Simulation summary

| Crystal | Symmetry | Case | Theory | Net spin on the atom (in its Voronoi cell) [electrons] |
|---|---|---|---|---|
| monoclinic hafnium(IV) oxide | P21/c | (Nb_Hf–Zr_Hf) defect complex, charge 0, spin 1/2, about C1 symmetry, nucleus: Hf with 7 O at 2.04 to 2.26 Å, 3.29 Å from the atom with the most spin | PBEsol on HSE06 geometries | 0.001 |